When AgBi₂ [P2₁/m, monoclinic] is calculated with MACE-MPA-0 (machine-learned potential), the formation enthalpy is 0.1 eV atom⁻¹.

When ordered PtS₀.₅Se₁.₅ [P3m1, trigonal] is calculated with DFT-LDA, the volume is 18 Å³ per atom.

When ZnTe [F-43m, cubic] is calculated with HSE, the computed VBM–CBM gap is 2.0 eV. In experiments on it, the band gap is 2.25 eV (cubic, 300 K).

When Fe₃CoMn₃ [Cm, monoclinic] is calculated with DFT-LDA (remark: doubtful), the density of states within about 0.2 eV of the Fermi energy is 1.509 states/eV per atom.